Computed values

Within r2SCAN+rVV10 with HSE06 band edges, a magnesium dopant on an indium site in InGaAlSb3 (space group Imm2) is found to have an E(0/-) - E_VBM of 0.02 eV and an E_CBM - E(0/-) of 0.93 eV.

Within PBE0, an oxygen divacancy in ZnO is found to have an E(2+/0) - E_VBM of 2.16 eV.